Task: estimate the DFT (PBE) result for the (001) PdNiSi<sub>2</sub> surface [P2<sub>1</sub>/m, No. 11] (d<sub>slab</sub> = 11.7 Å) (remark: doubtful: it includes the strain energy of another functional's geometry).
Answer: E<sub>surf</sub> 1.70 J/m²

Task: estimate the PW91 result for the (11-20) surface of In3P2As [P3m1] (10.5 Å film) (remark: doubtful: it includes the strain energy of another functional's geometry).
Answer: E<sub>surf</sub> 0.54 J/m²

Task: estimate the WC result for the (100) ordered HgS<sub>0.8</sub>Se<sub>0.2</sub> surface [I-4m2, No. 119] (d<sub>slab</sub> = 6.3 Å) (remark: doubtful: it includes the strain energy of another functional's geometry).
Answer: E<sub>surf</sub> 0.33 J/m²

Q: What does PET-MAD-S 1.6 (machine-learned potential) give for the (100) ordered Ga<sub>0.8</sub>Al<sub>0.2</sub>As surface [Imm2, No. 44] (d<sub>slab</sub> = 8.1 Å)?
A: The E<sub>surf</sub> is 0.71 J/m².

Q: What does r2SCAN meta-GGA give for the (001) ordered W<sub>0.5</sub>Mo<sub>0.5</sub> surface [Imma, No. 74] (d<sub>slab</sub> = 18.0 Å)?
A: The E<sub>surf</sub> is 3.26 J/m².

Task: estimate the DFT (PBEsol) result for the (010) surface of InGaAlAs3 [Imm2] (10.4 Å film) (remark: doubtful: it includes the strain energy of another functional's geometry).
Answer: E<sub>surf</sub> 0.67 J/m²

Q: What does DFT-LDA give for the (010) Ga<sub>3</sub>AlP<sub>3</sub>As surface [Cm, No. 8] (d<sub>slab</sub> = 9.8 Å) (remark: doubtful: it includes the strain energy of another functional's geometry)?
A: The E<sub>surf</sub> is 0.94 J/m².

Task: estimate the r2SCAN meta-GGA result for the (001) PtNi<sub>2</sub> surface [Immm, No. 71] (d<sub>slab</sub> = 7.7 Å) (remark: doubtful: it includes the strain energy of another functional's geometry).
Answer: E<sub>surf</sub> 2.17 J/m²

Q: What does PBE+D3(BJ) give for the (100) CrB-type SrSi surface (d<sub>slab</sub> = 4.8 Å)?
A: The E<sub>surf</sub> is 1.04 J/m².

Q: What does DFT (PBEsol) give for the (11-20) delta′-NbN surface [P6<sub>3</sub>/mmc, No. 194] (d<sub>slab</sub> = 9.0 Å) (remark: doubtful: it includes the strain energy of another functional's geometry)?
A: The E<sub>surf</sub> is 2.84 J/m².

Q: What does r2SCAN meta-GGA give for the (010) surface of PtPd5Si3 [Amm2] (16.7 Å film)?
A: The E<sub>surf</sub> is 1.55 J/m².

Q: What does PET-OMAD-S (machine-learned potential) give for the (11-20) ordered Ga<sub>0.5</sub>Al<sub>0.5</sub>N surface [P3m1, No. 156] (d<sub>slab</sub> = 6.3 Å)?
A: The E<sub>surf</sub> is 2.05 J/m².